Simulation summary

[r²SCAN+rVV10] PmPuBr₅ (space group P2₁/m): effective valence band density of states (300 K) = 3e+20 per cm³, splitting between the top valence band and the next same-spin band = 0.00 eV
[r²SCAN+U] CaLa₂VO₆ (space group P2₁/c): effective valence band density of states (300 K) = 2.6e+20 per cm³, splitting between the top valence band and the next same-spin band = 0.00 eV, ΔE to VB top of opposite spin = 1.54 eV